Simulation summary

Calculations on tetragonal Co-Pt-Cu compound CoPtCu₂(100) (I4/mmm, No. 139) (5.5 Å slab) with MS-B86bl (remark: doubtful: it includes the strain energy of another functional's geometry) yield a surface energy per unit area of 1.80 J/m2.
Calculations on tetragonal Nb-Mo compound NbMo(100) (P4/nmm, No. 129) (9.0 Å slab) with HSE06 hybrid DFT (remark: doubtful: it includes the strain energy of another functional's geometry) yield a surface energy per unit area of 2.78 J/m2.
Calculations on orthorhombic Nb-Mo compound Nb₅Mo(010) (Cmmm, No. 65) (13.7 Å slab) with DFT (PBEsol) yield a surface energy per unit area of 2.38 J/m2.
With r2SCAN+SOC, we obtain for monoclinic Ba₄PoI₄(110) (C2/m, No. 12) (9.2 Å slab) (remark: doubtful: it includes the strain energy of another functional's geometry) a surface energy per unit area of 0.40 J/m2.
Calculations on the (010) surface of W2Si3Ge (Amm2) (4.6 Å film) with MACE-MPA-0 (machine-learned potential) yield a surface energy per unit area of 1.65 J/m2.
Calculations on tetragonal vanadium antimonide V₅Sb₄(110) (I4/m, No. 87) (6.9 Å slab) with optPBE-vdW (remark: doubtful: it includes the strain energy of another functional's geometry) yield a surface energy per unit area of 0.58 J/m2.
With DFT (PBEsol), we obtain for ramsdellite TiO₂(100) (Pnma, No. 62) (9.4 Å slab) a surface energy per unit area of 0.57 J/m2. Measurements on TiO2 (rutile, P42/mnm) find a mean surface energy of 2.2 J/m² (surface enthalpy).
Calculations on rhombohedral Pt-Cu compound PtCu₆(101̄1) (R3̄, No. 148) (12.9 Å slab) with r2SCAN meta-GGA yield a surface energy per unit area of 1.82 J/m2.
With PET-MAD-S 1.6 (machine-learned potential), we obtain for the (110) surface of Sc2PdAg (P4/mmm) (11.7 Å film) a surface energy per unit area of 1.27 J/m2.
Calculations on monoclinic Cd₃SSe₂(010) (Cc, No. 9) (19.1 Å slab) with HSE06 hybrid DFT yield a surface energy per unit area of 0.36 J/m2.
Calculations on orthorhombic zirconium titanium platinum silicide ZrTiPt₂Si₂(010) (Pmc2₁, No. 26) (22.3 Å slab) with r2SCAN+SOC (remark: doubtful: it includes the strain energy of another functional's geometry) yield a surface energy per unit area of 2.36 J/m2.
With DFT (PBEsol), we obtain for the (010) surface of Cd2SeTe (Pmn21) (8.9 Å film) a surface energy per unit area of 0.27 J/m2.
Calculations on the (110) surface of CdF2 (P42/mnm) (10.8 Å film) with DFT (PBEsol) yield a surface energy per unit area of 0.43 J/m2.
With HISS, we obtain for tetragonal Co-Zn-Ga compound Co₄ZnGa₃(110) (P4/mmm, No. 123) (10.0 Å slab) (remark: doubtful: it includes the strain energy of another functional's geometry) a surface energy per unit area of 2.17 J/m2.
With HSE06 hybrid DFT, we obtain for monoclinic Eu₂CN₂Cl₂(100) (C2/m, No. 12) (9.4 Å slab) (remark: doubtful: it includes the strain energy of another functional's geometry) a surface energy per unit area of 0.72 J/m2.
With r2SCAN meta-GGA, we obtain for orthorhombic Ba-Zn-Al compound BaZn₂Al₅(100) (Immm, No. 71) (8.5 Å slab) a surface energy per unit area of 0.70 J/m2.
Calculations on trigonal radium gallium arsenide RaGaAs(112̄0) (P3m1, No. 156) (8.7 Å slab) with HISS (remark: doubtful: it includes the strain energy of another functional's geometry) yield a surface energy per unit area of 0.39 J/m2.
Calculations on cubic barium calcium iron oxide Ba₂CaFeO₆(110) (Fm3̄m, No. 225) (5.8 Å slab) with MACE-MPA-0 (machine-learned potential) yield a surface energy per unit area of 1.17 J/m2.
Calculations on orthorhombic Sc-Au compound ScAu₃(100) (Pmmn, No. 59) (7.2 Å slab) with r2SCAN meta-GGA yield a surface energy per unit area of 1.09 J/m2.
Calculations on rhombohedral mercury zinc sulfide HgZnS₂(112̄0) (R3m, No. 160) (7.9 Å slab) with SevenNet-0 (machine-learned potential) yield a surface energy per unit area of 0.21 J/m2.
With PET-OMat-S (machine-learned potential), we obtain for trigonal gold indium antimonide Au₅In₂Sb₂(112̄0) (P3̄m1, No. 164) (8.2 Å slab) (remark: doubtful: the cells may differ in a second way, such as a distortion that only some of them made, so their differences needn't come from the stated change) a surface energy per unit area of 0.40 J/m2.
With BEEF-vdW, we obtain for tetragonal Ru-Ni-Cu compound RuNi₂Cu(110) (P4/mmm, No. 123) (7.3 Å slab) (remark: doubtful: it includes the strain energy of another functional's geometry) a surface energy per unit area of 2.26 J/m2.
Calculations on tetragonal Ru-Au-Al compound Ru₂AuAl₃(110) (P4/mmm, No. 123) (6.5 Å slab) with MS0 (remark: doubtful: it includes the strain energy of another functional's geometry) yield a surface energy per unit area of 2.02 J/m2.
With HSE06 hybrid DFT, we obtain for tetragonal Pd-Ni compound Pd₄Ni₅(100) (I4/mmm, No. 139) (7.8 Å slab) (remark: doubtful: it includes the strain energy of another functional's geometry) a surface energy per unit area of 1.47 J/m2.